DFT results

Calculations on PbGeO4 (Pmn21, No. 31) with PBEsol yield a volume of 12 Å³/atom.
Calculations on B2 LiMg with LDA yield a N(E) within ~0.2 eV of E_F of 0.412 states/eV per atom and a mean Fermi velocity ⟨v_F⟩ of 8.866 10⁵ m/s.
With PBE, we obtain for Sn2S3Se (Ima2) (-0.5% biaxial strain in the (001) plane) a longest Sn bond length in the first coordination shell of 2.714 Å and a (001) out-of-plane strain of 0.259 %.
With rev-vdW-DF2, we obtain for GaAlNSb (R3m, No. 160) (remark: doubtful) a mean Fermi velocity ⟨v_F⟩ of 9.106 10⁵ m/s.